Simulation summary

Compound; Space group; System; Functional; Remark; Result
Os on Ru(0001) in pseudomorphic registry; -; 2 ML thick; r²SCAN+rVV10; -; "electronic work function (EWF) 5.42 eV; minimum first-layer–substrate Ru distance 2.65 Å; Bader atomic charge averaged over the first layer 0.06 e; layer-resolved Hirshfeld spin moment per atom of the top layer, absolute value 0.00 μB; d-band centre of the outermost atomic layer, referenced to the Fermi energy -1.84 eV"
gas-phase reaction SiH3(OiPr) → SiH4 + Me2CO; -; -; r²SCAN-D4//PBE0-D3(BJ); not checked against measurements; ΔH_rxn at 298 K 128.2 kJ mol⁻¹
amorphous In-Ga-Zn-O (In:Ga:Zn = 1:3:2); -; "O atom (bonded to 2 In, 1 Ga and 1 Zn; 3.35 Å from the defect) at interstitial H (charge -1; as H on metal; nearest metals Zn at 1.6 Å, In at 2.1 Å, Ga at 2.4 Å, Ga at 3.1 Å and Ga at 3.2 Å)"; DFT-r2SCAN; "not checked against measurements; a learned potential made the glass; usually not the lowest form at this charge; includes a lasting rearrangement of the glass; without the cell's charged background, about 0.2 eV higher per unit of positive charge; with the core hole its sign may differ"; "initial-state oxygen 1s core-electron binding energy minus its mean value in the film without defects 0.35 eV; initial-state oxygen 1s core-electron binding energy minus that of the same atom without the defect -0.03 eV"
elemental silicon-I; -; (B_Si + Ge_Si) complex, charge -1, atom: Ge with 1 B at 2.15 Å and 3 Si at 2.42 Å, part of the defect; HSE06 ΔSCF on r²SCAN geometries; "such values missed their lab check; one k-point can split like atoms by about 0.3 eV"; Ge 2p XPS chemical shift vs. Ge on the Si site (q = 0) -0.40 eV
hydroxylated (001) face of anatase-phase TiO₂ bearing 4.7 terminal OH groups per square nanometer; -; "surface O atom (bonded to Ti, and to Ti of the adsorbate; accepting an H bond from O; level with the adsorbate-free surface's top heavy atom) beside the adsorbed product of the step O-H* + Ti(NMe2)4 → O-Ti(NMe2)3* + HNMe2, coverage 0.78 × 10¹⁴ cm⁻²"; r²SCAN+rVV10; "the real surface's full reconstruction is left out; the product may have lower forms"; "internuclear distance of the oxygen-titanium bond 1.78 Å; O(surface)-Ti(adsorbate) bond distance 1.96 Å; r(H···A) as hydrogen-bond acceptor from O–H 1.57 Å"
gas-phase reaction HfCpCl3 + cyclo[NHSiH2NHSiH2] → Hf(NHSiH2NHSiH2Cl)CpCl2; -; "second reactant: a molecular model of a silazane ring of two Si; surface modeled: silicon nitride"; ωB97X-D3(BJ); the new group bends back onto the metal, which a surface may not allow; "q_Hirshfeld(Hf) in the product 0.58 e; Hirshfeld charge of the reaction-site Si atom in the product 0.37 e"
interstitial O at the Σ5 (310)[001] symmetric tilt grain boundary in θ-CuAl2; -; one segregated atom for every 0.91 nm² of boundary; DFT-PBEsol; not checked against measurements; ΔW_sep per solute atom (Rice-Wang), solute at the most stable site of either fracture surface, negative for embrittlement -0.24 eV
organosilicate glass (SiCOH) with 25% of its bridges as Si-CH₂-Si (Si₃₂C₁₆O₄₈H₃₂ model); -; one H2 molecule, transition-state structure in the ring of 7 Si and 7 O forming one cell's limiting constriction, whose centre lies 2.48 Å from the nearest atom of the undistorted network, shortest contact 2.25 Å from guest H to host O; r²SCAN+rVV10; the glass is a bond-switching model; "highest harmonic eigenfrequency of the guest with the glass immobilised 4430 cm⁻¹; 2nd highest harmonic eigenfrequency of the guest with the glass immobilised 520 cm⁻¹; 3rd highest harmonic normal-mode frequency of the gas species with the glass network fixed 450 cm⁻¹; guest harm. vib. freq. (4th highest, glass fixed) 370 cm⁻¹; guest harm. vib. freq. (5th highest, glass fixed) 260 cm⁻¹"
vacancy-compensated Be-doped wurtzite Al₀.₆₇Sc₀.₃₃N (Be on 18.8% of cation sites, vacancies on 6.25% of N sites); -; zero stress, one Al₂₃Sc₁₆Be₉N₄₅ special quasirandom structure (SQS), single-domain; DFT-r2SCAN; the same calculation in r2SCAN+rVV10 missed its lab check; "33 component of the piezoelectric strain tensor d 29.2 pm/V; 31 component of the piezoelectric strain tensor d -10.3 pm/V; 15 component of the piezoelectric strain tensor d -0.8 pm/V; d33,f of a substrate-clamped film along the c axis 15.41 pm/V"
fragmentation of YH into yttrium and hydrogen atoms in the vapor phase; -; -; r²SCAN-D4//ωB97X-D3(BJ); "not checked against measurements; an atom's spin-orbit lowering may be too small"; bond dissociation energy D_0 2.50 eV
reaction Mo((CH3)3CN)(N(CH3)2)2* → Mo(N(CH3)2)2* + (CH3)3CN* on Si-terminated Mo3Si(110); -; -; RPBE//rev-vdW-DF2; this method puts whole depositions too far uphill; ΔEr (each adsorbed species calculated separately) -0.40 eV
Pt₂Al; Pnma, No. 62; r²SCAN geometry, b < a < c setting; PBEsol + Boltzmann transport with a constant relaxation time; "the same calculation in r2SCAN missed its lab check on Hall coefficients for a constant mean free path; a component's sign depends on the scattering that is assumed"; "low-field ordinary Hall constant at 295 K for a field applied along the a direction (positive if hole-like) 3.12 ×10⁻¹⁰ m³/C; normal Hall coefficient at 295 K (low field along b, negative for n-type conduction) 1.29 ×10⁻¹⁰ m³/C; ordinary weak-field Hall coefficient at 295 K with the field along the c axis (negative for electron-like carriers) 3.46 ×10⁻¹⁰ m³/C; directionally averaged low-field Hall coefficient R0 at T = 295 K 2.62 ×10⁻¹⁰ m³/C"